Computed values

NaNbSe2 in P63/mmc
functional: r²SCAN
computed E_gap: 0.71 eV

Si₂P₂O in Cmc2₁
functional: TPSS
computed E_gap: 1.63 eV

ZrS₂, two-dimensional crystal
functional: HSE06
computed E_gap: 2.08 eV

In₄Al₂P₅Sb in Cm
functional: PBEsol
remark: doubtful: the gap is so narrow that the bands may be crossed or inverted
computed E_gap: 0.08 eV

Ga₄TeSe₃ in P3m1, +1.5% uniaxial strain along [1-100]
functional: HSE06@PBE
computed E_gap: 0.94 eV

SnGe₃Te₄ in R-3m, +2.4% biaxial strain in the (10-10) plane, other dimensions held
functional: PBE
computed E_gap: 0.31 eV

H2ZrTeO6 in R-3, at 8 GPa
functional: PBE
computed E_gap: 2.73 eV

Ga₂Al₂SiO₈ in Cm, +0.75% biaxial strain in the (001) plane
functional: PBEsol
computed E_gap: 3.26 eV